With r2SCAN meta-GGA, we obtain for CoPbK₂O₄ (C2, no. 5) an energy of formation of -1.4 eV per atom. With r2SCAN meta-GGA, we obtain for BAsS₄ (I4̄, no. 82) an energy of formation of -0.2 eV per atom. Calculations on Ta₂O₅ (Pmmm, no. 47) with r2SCAN meta-GGA yield an energy of formation of -2.8 eV per atom. In the lab, Ta2O5 (phase not stated) shows a formation enthalpy of -486 kcal/mol (298 K). With r2SCAN+U, we obtain for Mn₃Li₂F₈ (P1̄, no. 2) an energy of formation of -3.0 eV per atom. With r2SCAN meta-GGA, we obtain for NaCl-type SnAs an energy of formation of -0.1 eV per atom. With r2SCAN meta-GGA, we obtain for Be₂Nb₄HfP (I4/mcm, no. 140) an energy of formation of -0.4 eV per atom. Calculations on Sn₂Pt₃Sc₃ (P6₃/mcm, no. 193) with r2SCAN meta-GGA yield an energy of formation of -0.9 eV per atom. Calculations on Ru3AlSn2 (P-3m1) with r2SCAN meta-GGA yield an energy of formation of -0.3 eV per atom. Calculations on Mn3Si (I4/mmm) with r2SCAN meta-GGA yield an energy of formation of -0.3 eV per atom. Experimentally, Mn3Si (Fm-3m) has a formation enthalpy of -137 kJ/mol (298 K). With r2SCAN meta-GGA, we obtain for ReCuN₂ (P6̄m2, no. 187) an energy of formation of -0.2 eV per atom. Calculations on ZnNi₂B₂ (Cmmm, no. 65) with r2SCAN+rVV10 yield an energy of formation of -0.2 eV per atom. With r2SCAN meta-GGA, we obtain for GaCo₃Zr₂ (R3̄m, no. 166) an energy of formation of -0.3 eV per atom. Calculations on SbO₅As (C2/c, no. 15) with r2SCAN meta-GGA yield an energy of formation of -1.4 eV per atom. Calculations on Ti4Cu5B6 (Cmmm) with GGA-PBE yield an energy of formation of -0.6 eV per atom. With r2SCAN+U, we obtain for NiFeO3 (P-1) an energy of formation of -1.3 eV per atom. With r2SCAN meta-GGA, we obtain for Ir₃InS₆ (Pc, no. 7) an energy of formation of -0.5 eV per atom. Calculations on Co₂Mg₅O₇ (C2/m, no. 12) with r2SCAN+U yield an energy of formation of -2.5 eV per atom. Calculations on MnTl₃Br₅ (C2/m, no. 12) with r2SCAN+U+rVV10 yield an energy of formation of -1.0 eV per atom. Calculations on Ta₃Ti₂C₃Br (P3̄m1, no. 164) with r2SCAN meta-GGA yield an energy of formation of -0.9 eV per atom. Calculations on ThPbF₆ (P6̄2c, no. 190) with r2SCAN+rVV10 yield an energy of formation of -3.7 eV per atom. Calculations on TlKCl₄ (I4₁/a, no. 88) with GGA-PBE yield an energy of formation of -1.2 eV per atom. With rev-vdW-DF2, we obtain for BiNaO₂ (Cc, no. 9) an energy of formation of -1.4 eV per atom. Calculations on Eu₂K₂OS₂ (I4/mmm, no. 139) with GGA-PBE yield an energy of formation of -1.8 eV per atom. Calculations on IrAuCd2H2 (P4/mmm) with r2SCAN meta-GGA yield an energy of formation of 0.0 eV per atom.